Simulation summary

According to HSE06 ΔSCF on r²SCAN geometries, the H_i-Bi_Ge complex in Ge (at the measured lattice, charge 0, atom: Ge with 1 H at 1.59 Å, 3 Ge at 2.42 Å and 1 Bi at 3.02 Å, 1.6 Å from the defect) (remark: such values missed their lab check; one k-point can split like atoms by about 0.3 eV) has a Ge 2p XPS chemical shift relative to the defect-free host of -0.19 eV.

According to HSE06 ΔSCF, a Ge atom (bonded to 2 Si at 2.42 Å and 1 Ge at 2.52 Å; 2.1 Å from the defect's centre; 0.8 Å into the Si0.5Ge0.5 from the interface) at a Ge vacancy (charge -1; spin moment 1 μB; 2.1 Å into the Si0.5Ge0.5 from the interface) in a stack of epi-Si0.5Ge0.5 on (001) Si with no strain relaxation (remark: atoms' shifts narrowly missed their lab check; one small model of the interface; the mean of any spin-split line) has a Ge 2p binding energy minus its average over interior sites of the Si0.5Ge0.5 without the defect of -0.81 eV.